[DFT-r2SCAN] near-interfacial Si DB (three back bonds to O) with added Cl in a stack of SiO₂ on {0001}-oriented 4H-SiC, 4.6 Å into the amorphous SiO2 from interface 1, the Si face, (0001), of 4H-SiC against SiO2 (remark: one site in one model; the site was built around H, so may be tight; a lower structure may be missing; not checked against measurements): chlorine binding energy (positive when bound, relative to the free atom) for a charge-conserving reaction at q = 0 = 4.78 eV, E_b(Cl) (free-atom reference, E_F = E_V of 4H-SiC, positive if bound) = 3.29 eV, E_bind(Cl) (isolated-atom reference, exothermic positive, E_F at midgap of 4H-SiC) = 4.59 eV, chlorine binding energy referenced to the isolated atom in the n-type limit (Fermi energy at the CBM of 4H-SiC, positive if favorable) = 4.78 eV
[HISS] V_O with added Cl near the a-HfO₂/a-In₂O₃ interface, 2.4 Å into the amorphous In2O3 from interface 1 (remark: one site in one model; a lower structure may be missing; not checked against measurements): Cl binding energy with E_F at the conduction band edge of a-In₂O₃ (free-atom reference, positive = bound) = 1.70 eV
[HISS] V_O + Cl near the interface of a-SiO₂ on a-InGaZnO₄ (model 2), 3.2 Å into the amorphous InGaZnO4 from interface 1 (remark: one site in one model; a nearby site is lower; a lower state of another sort isn't counted; a lower structure may be missing; not checked against measurements): E_bind of Cl (isolated-atom reference, positive = stable against loss of the atom), E_F at the amorphous InGaZnO₄ VBM = 0.99 eV, E_b(Cl) at E_F = midgap of a-InGaZnO₄ (vs. free Cl atom, E_b > 0 means bound) = 2.77 eV
[DFT-HSE06] V_O with added Cl near the a-Al₂O₃/a-InGa₃Zn₂O₈ interface, 0.3 Å into the amorphous InGa3Zn2O8 from interface 1 (remark: one site in one model; not checked against measurements): chlorine binding energy (positive when bound, relative to the free atom) for a charge-conserving reaction at q = +1 = 3.24 eV
[DFT-HSE06] a Ge dangling bond (backed by two Ge and one O) with added Cl near the interface of SiO2 on Ge(001), 0.6 Å into the Ge from interface 1 (remark: one site in one model; the site was built around H, so may be tight; a lower structure may be missing; not checked against measurements): chlorine binding energy (positive when bound, relative to the free atom) for a charge-conserving reaction at q = 0 = 2.70 eV, binding energy E_b with respect to a free Cl atom (E_F at the Ge VBM, E_b > 0 if bound) = 2.56 eV, Cl binding energy with respect to the isolated atom, Fermi energy at the centre of the Ge band gap (positive if binding is favourable) = 2.40 eV, chlorine binding energy referenced to the free atom for a Fermi level at the germanium conduction band edge (positive when bound) = 2.07 eV
[DFT-r2SCAN] SiO₂ on (001) silicon (model 3), Si dangling bond (backed by three Si, a centre of the Pb family) with added Cl near the interface, 0.9 Å into the Si from interface 1 (remark: one site in one model; the site was built around H, so may be tight; a lower structure may be missing; not checked against measurements): chlorine binding energy (positive when bound, relative to the free atom) for a charge-conserving reaction at q = 0 = 3.96 eV, binding energy E_b with respect to a free Cl atom (E_F at the Si VBM, E_b > 0 if bound) = 3.96 eV, Cl binding energy with respect to the isolated atom, Fermi energy at the centre of the Si band gap (positive if binding is favourable) = 3.96 eV, chlorine binding energy referenced to the free atom for a Fermi level at the silicon conduction band edge (positive when bound) = 3.80 eV
[HISS] an O vacancy with added Cl near the interface of amorphous Al2O3 on amorphous InGaZnO4, 5.1 Å into the amorphous Al2O3 from interface 1 (remark: one site in one model; a nearby site is lower; a lower state of another sort isn't counted; a lower structure may be missing; not checked against measurements): E_bind of Cl (isolated-atom reference, positive = stable against loss of the atom), E_F at the amorphous InGaZnO₄ VBM = -0.09 eV, E_b(Cl) at E_F = midgap of a-InGaZnO₄ (vs. free Cl atom, E_b > 0 means bound) = 1.68 eV, Cl binding energy with E_F at the conduction band edge of a-InGaZnO₄ (free-atom reference, positive = bound) = 3.46 eV
[DFT-HSE06] In dangling bond (backed by two As and one O) with added Cl near the interface of HfO2 on In-terminated InAs(001), 0.2 Å into the InAs from interface 1, the upper cation-terminated (001) face of InAs against HfO2 (remark: one site in one model; the site was built around H, so may be tight; a lower structure may be missing; the passivant also bonds to other atoms; not checked against measurements): chlorine binding energy (positive when bound, relative to the free atom) for a charge-conserving reaction at q = 0 = 3.31 eV, binding energy with respect to free atomic chlorine (positive if favorable) for a Fermi level at the InAs valence band edge = 2.30 eV, Cl removal energy referenced to the free atom at E_F = (E_c + E_v)/2 of InAs (positive if bound) = 2.43 eV, E_b vs. free Cl atom (E_F = E_c of InAs, > 0 if bound) = 2.55 eV
[HISS] As dangling bond (backed by one Al, one Ga and one In) with added Cl near the interface of Al2O3 on As-terminated In0.5Ga0.5As(001), 0.8 Å into the In0.5Ga0.5As from interface 2, the lower As-terminated (001) face of In0.5Ga0.5As against Al2O3 (remark: one site in one model; the defect moves or rebonds away from this site; the site was built around H, so may be tight; a lower structure may be missing; the passivant doesn't stay bonded at the defect; not checked against measurements): binding energy with respect to free atomic chlorine (positive if favorable) for a Fermi level at the In₀.₅Ga₀.₅As valence band edge = 1.63 eV